Formula; Space group; Functional; Lowest optical phonon at the zone centre (negative if imaginary) [cm⁻¹]
Ba2TaPbO6; P4/mmm; GGA-PBEsol; -148.3
MgCdCu₃Al intermetallic; P6₃mc; PET-OMAD-S (machine-learned potential); 83.16